Task: estimate the r2SCAN meta-GGA result for LaZnAsN in R3m.
Answer: number of electrons in occupied 4s states per As atom 1.8, occupied As 4s band center relative to the Fermi level -10.17 eV, number of electrons in occupied 4p states per As atom 4.0, occupied As 4p band center relative to the Fermi level -1.76 eV, number of electrons in occupied 2p states per N atom 4.1 and occupied N 2p band center relative to the Fermi level -1.58 eV

Task: estimate the r2SCAN meta-GGA result for La$_{2}$Au$_{3}$Si in Fmmm.
Answer: L* value 77, colour parameter a* -2, colour coordinate b* 11 and chroma in the CIE L*a*b* colour space 11